Calculated properties

Fe$_{2}$CuGe (I4/mmm) was studied in DFT-r2SCAN, where its total magnetic moment per atom equals 0.00 μB/atom. AlTi$_{3}$S$_{6}$ (P$\bar{1}$) was studied in DFT-r2SCAN, where its maximum local moment m$_{max}$ equals 0.72 Bohr magnetons, its magnetic polarization J equals 0.00 T and its energy by which FM order is favored over the best competing order equals -16 meV per magnetic atom. V$_{3}$Sn (Cmcm) was studied in DFT-r2SCAN, where its crystal density equals 7.28 g/cm^3, its atomization energy per atom equals 4.43 eV per atom and its D(E$_{F}$) equals 0.769 per eV per atom. Within DFT-r2SCAN, VRh (I4$_{1}$/amd) (remark: the magnetic order is undecided) is found to have a total magnetic moment per atom of 0.00 μB/atom.